Calculated properties

DFT (r2SCAN) run on amorphous In-Ga-Zn oxide (In:Ga:Zn = 2:1:1), O atom (bonded to 1 Ga and 2 Zn; 3.41 Å from the defect) at an O vacancy (charge 0; the missing O was bonded to 1 In and 2 Ga; nearest metals In at 1.5 Å, Ga at 1.7 Å, Ga at 2.8 Å, Zn at 3.2 Å and Zn at 3.3 Å) (remark: such values missed their lab check; a learned potential made the glass) finished: quadrupole coupling C_Q of ¹⁷O = 4.75 MHz, field-gradient asymmetry η = 0.55
DFT (r2SCAN) run on amorphous InGaZnO_x (In/Ga/Zn molar ratio 2/1/2), O atom (bonded to 3 In and 1 Zn; 3.96 Å from the defect) at an O vacancy (charge +2; the missing O was bonded to 1 Ga and 3 Zn; nearest metals Ga at 2.1 Å, Zn at 2.2 Å, Zn at 2.3 Å, Zn at 2.7 Å and Zn at 3.2 Å) (remark: such values missed their lab check; a learned potential made the glass; includes a lasting rearrangement of the glass; the sign means little, as η is near 1) finished: quadrupole coupling C_Q of ¹⁷O = -1.99 MHz, field-gradient asymmetry η = 0.92
LAK on r²SCAN geometries run on amorphous InGaZnO4 with a low mass density of 5.53 g cm⁻³, O atom (bonded to 3 In and 1 Zn at 1.99 to 2.43 Å), defect-free, melt-quenched sample 6 (remark: such values missed their lab check; a learned potential made the glass) finished: quadrupole coupling C_Q of ¹⁷O = 1.93 MHz
HSE06 on r²SCAN geometries run on amorphous InGaZnO_x (In/Ga/Zn molar ratio 3/1/1), O atom (bonded to 4 In; 3.17 Å from the defect) at an O vacancy (charge 0; the missing O was bonded to 2 In, 1 Ga and 1 Zn; nearest metals In at 1.4 Å, Ga at 1.7 Å, Zn at 2.5 Å, In at 2.5 Å and In at 3.7 Å) (remark: such values missed their lab check; a learned potential made the glass) finished: quadrupole coupling C_Q of ¹⁷O = 5.58 MHz
DFT (r2SCAN) run on amorphous form of Ga2O3, O atom (neighbours Ga at 1.83 Å (which has 4 O), Ga at 1.93 Å (4 O), Ga at 2.02 Å (5 O); 2.38 Å from the defect) at an O vacancy (charge 0; the missing O was bonded to 4 Ga; nearest metals Ga at 1.4 Å, Ga at 2.0 Å, Ga at 2.1 Å, Ga at 2.2 Å and Ga at 3.4 Å) (remark: such values missed their lab check; a learned potential made the glass) finished: quadrupole coupling C_Q of ¹⁷O = 6.38 MHz, field-gradient asymmetry η = 0.30
DFT (r2SCAN) run on amorphous Ga-Zn mixed oxide with a molar Ga-to-Zn ratio of 1:5, O atom (bonded to 1 Ga and 2 Zn; 1.86 Å from the defect) at interstitial H (charge +1; as a hydroxyl; nearest metals Ga at 2.3 Å, Zn at 2.6 Å, Ga at 2.7 Å, Zn at 2.9 Å and Zn at 3.1 Å) (remark: such values missed their lab check; a learned potential made the glass; the sign means little, as η is near 1) finished: quadrupole coupling C_Q of ¹⁷O = 3.58 MHz, field-gradient asymmetry η = 0.96
DFT (r2SCAN) run on amorphous In-Zn oxide (In:Zn = 1:2), O atom (bonded to 1 In and 2 Zn; to 2 In and 2 Zn without the defect; 3.48 Å from the defect) at interstitial H (charge -1; as a hydroxyl; nearest metals Zn at 2.3 Å, Zn at 2.4 Å, Zn at 2.5 Å, In at 2.8 Å and Zn at 3.0 Å) (remark: such values missed their lab check; a learned potential made the glass; metals trap two of the electrons, and in HSE06 such forms are almost never as stable as charge +1) finished: quadrupole coupling C_Q of ¹⁷O = 3.50 MHz, field-gradient asymmetry η = 0.29
LAK on r²SCAN geometries run on amorphous InGaZnO_x (In/Ga/Zn molar ratio 10/1/1), O atom (bonded to 4 In; 3.92 Å from the defect) at interstitial H (charge -1; as a hydroxyl; nearest metals In at 2.4 Å, In at 2.5 Å, In at 2.6 Å, In at 2.7 Å and In at 2.9 Å) (remark: such values missed their lab check; a learned potential made the glass; the structure isn't a minimum in HSE06; it may ionize in a larger cell; metals trap two of the electrons, and in HSE06 such forms are almost never as stable as charge +1; includes a lasting rearrangement of the glass) finished: quadrupole coupling C_Q of ¹⁷O = 0.96 MHz
DFT (r2SCAN) run on amorphous InGaZnO_x (In/Ga/Zn molar ratio 5/1/6), O atom (bonded to 1 In and 2 Zn; 3.39 Å from the defect) at an O vacancy holding two H (charge 0; as two H on metals; the missing O was bonded to 2 In and 1 Ga; nearest metals Ga at 1.8 Å, In at 2.1 Å, Zn at 3.0 Å, In at 3.2 Å and Zn at 3.4 Å) (remark: such values missed their lab check; a learned potential made the glass; includes a lasting rearrangement of the glass) finished: quadrupole coupling C_Q of ¹⁷O = 4.48 MHz, field-gradient asymmetry η = 0.37
LAK on r²SCAN geometries run on amorphous InGaZnO_x (In/Ga/Zn molar ratio 1/1/2), O atom (neighbours Zn at 1.88 Å (which has 3 O), Zn at 1.93 Å (5 O), Zn at 1.94 Å (4 O); 3.32 Å from the defect) at an O vacancy (charge 0; the missing O was bonded to 2 In and 2 Zn; nearest metals Zn at 1.7 Å, In at 2.0 Å, In at 2.1 Å, Zn at 2.4 Å and In at 3.2 Å) (remark: such values missed their lab check; a learned potential made the glass) finished: quadrupole coupling C_Q of ¹⁷O = 3.60 MHz, field-gradient asymmetry η = 0.42
DFT (r2SCAN) run on amorphous InGaZnO_x (In/Ga/Zn molar ratio 1/2/1), O atom (bonded to 2 In and 1 Ga; 3.38 Å from the defect) at interstitial H (charge -1; as H on metal; nearest metals In at 1.8 Å, In at 2.6 Å, In at 3.2 Å, In at 3.4 Å and Ga at 3.4 Å) (remark: such values missed their lab check; a learned potential made the glass; usually not the lowest form at this charge) finished: quadrupole coupling C_Q of ¹⁷O = 5.18 MHz, field-gradient asymmetry η = 0.65
HSE06 on r²SCAN geometries run on amorphous InGaZnO_x (In/Ga/Zn molar ratio 4/2/3), O atom (of a hydroxyl; neighbours Ga at 1.95 Å (which has 3 O), Zn at 2.26 Å (4 O), In at 2.35 Å (5 O); H at 1.022 Å; 1.02 Å from the defect) at interstitial H (charge -1; as a hydroxyl; nearest metals Zn at 2.3 Å, Ga at 2.3 Å, Zn at 2.6 Å, Zn at 2.7 Å and In at 2.7 Å) (remark: such values missed their lab check; a learned potential made the glass; metals trap two of the electrons, and in HSE06 such forms are almost never as stable as charge +1) finished: quadrupole coupling C_Q of ¹⁷O = -2.44 MHz, field-gradient asymmetry η = 0.38
HSE06 on r²SCAN geometries run on amorphous InGaZnO_x (In/Ga/Zn molar ratio 4/1/1), O atom (bonded to 2 In and 1 Ga; 3.83 Å from the defect) at an O vacancy (charge +2; the missing O was bonded to 4 In; nearest metals In at 2.2 Å, In at 2.2 Å, In at 2.7 Å, In at 3.4 Å and In at 3.7 Å) (remark: such values missed their lab check; a learned potential made the glass; includes a lasting rearrangement of the glass) finished: quadrupole coupling C_Q of ¹⁷O = 6.70 MHz
DFT (r2SCAN) run on amorphous In-Zn mixed oxide with a molar In-to-Zn ratio of 5:1, O atom (bonded to 3 In and 1 Zn at 2.13 to 2.19 Å), defect-free, melt-quenched sample 2 (remark: such values missed their lab check; a learned potential made the glass) finished: quadrupole coupling C_Q of ¹⁷O = 3.11 MHz, field-gradient asymmetry η = 0.55
HSE06 on r²SCAN geometries run on amorphous Ga-Zn mixed oxide with a molar Ga-to-Zn ratio of 5:1, O atom (bonded to 1 Ga and 2 Zn; 3.15 Å from the defect) at an O vacancy holding two H (charge 0; as two H on metals; the missing O was bonded to 3 Ga; nearest metals Ga at 1.6 Å, Ga at 2.0 Å, Ga at 2.1 Å, Ga at 3.5 Å and Ga at 3.5 Å) (remark: such values missed their lab check; a learned potential made the glass) finished: quadrupole coupling C_Q of ¹⁷O = 5.34 MHz
r²SCAN with semicore states run on amorphous InGaZnO_x (In/Ga/Zn molar ratio 2/3/1), O atom (bonded to 2 In, 1 Ga and 1 Zn at 1.85 to 2.20 Å), defect-free, melt-quenched sample 1 (remark: such values missed their lab check; a learned potential made the glass) finished: quadrupole coupling C_Q of ¹⁷O = -2.92 MHz